DFT results

formula  space group  system  functional  remark  result
NbAuIn  P6$_3$/mmc  -  SCAN  -  volume 18 Å³/atom
SnPb$_3$  Pmmn  -  PBEsol  -  formation energy 0.2 eV/atom
ordered Mg$_{0.1}$Zn$_{0.3}$Cd$_{0.6}$S$_{0.2}$Te$_{0.8}$  P1  -  PBEsol  -  mean electron effective mass 0.08 m_e
AuAlSnSe$_4$  C2  ordered variant in C2  PBEsol  -  formation energy -0.4 eV/atom
TaCu$_5$Au$_4$  C2/m  -  SevenNet-0 (machine-learned potential)  -  formation energy 0.0 eV/atom
BiSO  I4/mmm  -  PBEsol  without LO-TO splitting  highest zone-center phonon frequency 506 cm-1
NiInSn  F$\bar{4}$3m  -  PET-OMat-S (machine-learned potential)  without LO-TO splitting  highest zone-center phonon frequency 164 cm-1
Mn5Cr  Cmmm  -  r2SCAN  -  volume 11 Å³/atom